1. Hf₄Sc₃N₈ (space group C2/m, #12): DFT-r2SCAN shear modulus 168 GPa, elastic modulus 403 GPa
2. Nb₈Si (space group Cmcm, #63): DFT-r2SCAN mass density 8.11 g/cm^3, decomposition energy (negative if stable) 5 meV atom⁻¹, cohesive energy 6.45 eV/atom, total density of states (TDOS) at EF 0.95 per eV per atom